Calculated properties

Crystal, System, Theory, Remark, Minimum bond length from adsorbed-species oxygen to surface rhodium [Å], Intramolecular O–C bond length of the adsorbed species [Å], Intramolecular C–H bond length of the adsorbed species [Å]
HCOO adsorbed on the (211) surface of rhodium precovered with 1.7 hfac per nm², "1.78 nm² cell, hfac: hexafluoroacetylacetonate", rev-vdW-DF2, the layer has a lower arrangement that the search missed; the search may have missed a lower arrangement of the layer, 2.05, 1.27, 1.10